Calculated properties

## ordered Mg<sub>7</sub>Al<sub>0.5</sub>Ga<sub>0.5</sub> (Amm2), under +1.5% shear between [100] and [001]
PBEsol results
average nearest-neighbour interatomic distance: 3.053 angstrom
smallest first-neighbour distance of gallium: 3.012 angstrom
first-shell Ga bond distance (max.): 3.175 angstrom

## YAl<sub>2</sub>InN<sub>4</sub> (P2/m), lattice parameters set to YSc<sub>2</sub>InN<sub>4</sub> values
PBEsol results
average nearest-neighbour interatomic distance: 2.241 angstrom
average Al-site bond length (6 nearest neighbors): 2.210 angstrom

## PtPdSi (P3m1), lattice parameters set to PtNiSi values
PBE results
average nearest-neighbour interatomic distance: 2.380 angstrom
first-shell ⟨d⟩ at the Pd site: 2.693 angstrom

## ordered Hf<sub>0.25</sub>Ti<sub>0.75</sub>Si (Pmmm), under +2.25% shear between [001] and [100]
PBEsol results
average nearest-neighbour interatomic distance: 2.598 angstrom
smallest first-neighbour distance of silicon: 2.567 angstrom
first-shell Si bond distance (max.): 2.895 angstrom

## Ag<sub>2</sub>PbSbI (P3m1), lattice parameters set to Ag<sub>2</sub>PbAsI values
rev-vdW-DF2 results
average nearest-neighbour interatomic distance: 2.838 angstrom
average Sb-site bond length (7 nearest neighbors): 2.876 angstrom

## Al1 Cl3 (C2/m, no. 12), -2.25% (001) biaxial strain, out-of-plane dimension fixed
PBE+D3(BJ) results
average nearest-neighbour interatomic distance: 2.313 angstrom
smallest first-neighbour distance of chlorine: 2.313 angstrom
first-shell Cl bond distance (max.): 2.315 angstrom

## wurtzite AlN (P63mc), +1.2% shear strain between [0001] and [11-20]
r2SCAN results
average nearest-neighbour interatomic distance: 1.884 angstrom
smallest first-neighbour distance of aluminum: 1.884 angstrom
first-shell Al bond distance (max.): 1.899 angstrom

## ScGa<sub>3</sub>O<sub>6</sub> (Cm), (001)-plane biaxial strain: +2.4%, cell clamped out of plane
PBEsol results
average nearest-neighbour interatomic distance: 1.916 angstrom
smallest first-neighbour distance of scandium: 1.999 angstrom
first-shell Sc bond distance (max.): 2.352 angstrom

## Ta<sub>2</sub>PSbS<sub>2</sub> (Cm), under +1.5% shear between [010] and [100]
PBE results
average nearest-neighbour interatomic distance: 2.514 angstrom
smallest first-neighbour distance of antimony: 2.593 angstrom
first-shell Sb bond distance (max.): 3.336 angstrom

## VSe (Cmcm), (001)-plane biaxial strain: +3%, cell clamped out of plane
PBEsol results
average nearest-neighbour interatomic distance: 2.591 angstrom
smallest first-neighbour distance of selenium: 2.591 angstrom
first-shell Se bond distance (max.): 2.622 angstrom

## KAlTe<sub>2</sub> (I4/mcm), (001)-plane biaxial strain: +2%, cell clamped out of plane
PBEsol results
average nearest-neighbour interatomic distance: 2.856 angstrom
smallest first-neighbour distance of aluminum: 2.658 angstrom
first-shell Al bond distance (max.): 2.658 angstrom

## InAlPAs (R3m), -1.5% biaxial strain in the (0001) plane, other dimensions held
PBEsol results
average nearest-neighbour interatomic distance: 2.448 angstrom
smallest first-neighbour distance of arsenic: 2.429 angstrom
first-shell As bond distance (max.): 2.545 angstrom

## Y2CuO4 (I4/mmm), on the lattice of Y2AuO4
PBEsol results
average nearest-neighbour interatomic distance: 2.174 angstrom
average Cu-site bond length (4 nearest neighbors): 2.017 angstrom

## ordered PbS<sub>0.5</sub>Se<sub>0.5</sub> (R-3m), under +1.5% shear between [1-100] and [0001]
PBE results
average nearest-neighbour interatomic distance: 3.015 angstrom
smallest first-neighbour distance of selenium: 3.075 angstrom
first-shell Se bond distance (max.): 3.105 angstrom

## Ti<sub>5</sub>C<sub>2</sub>N<sub>3</sub> (R-3m), lattice parameters set to Hf<sub>5</sub>C<sub>2</sub>N<sub>3</sub> values
PBE results
average nearest-neighbour interatomic distance: 2.270 angstrom
average Ti-site bond length (6 nearest neighbors): 2.292 angstrom

## CoCrCl<sub>6</sub>, isolated sheet, uniaxial strain of +4% parallel to the shortest primitive vector, no Poisson relaxation
PBEsol results
average nearest-neighbour interatomic distance: 2.249 angstrom
vertical distance between the top and bottom atoms: 2.563 angstrom
smallest first-neighbour distance of chlorine: 2.233 angstrom
first-shell Cl bond distance (max.): 2.338 angstrom